At the r2SCAN level, a Si dangling bond (backed by two N and one O) with As in place of the Si near the interface of Si2N2O on Si(001) (3.4 Å into the amorphous Si2N2O from interface 2) (remark: one site in one model; not checked against measurements) shows a passivation reaction energy (negative if exothermic) exchanging atoms with grey As and Si (Fermi level at mid-gap of Si) of 2.55 eV.